compound & case & functional & remark & transition level above valence band of Ge (0/-1) [eV] \\
\hline
Ge DB backed by three O atoms near the Ge(001)/GeO2 interface & 3.6 Å deep in a-GeO2, measured from interface 2 & TASK & one site in one model; the same calculation in HSE06 missed its lab check & 0.47 \\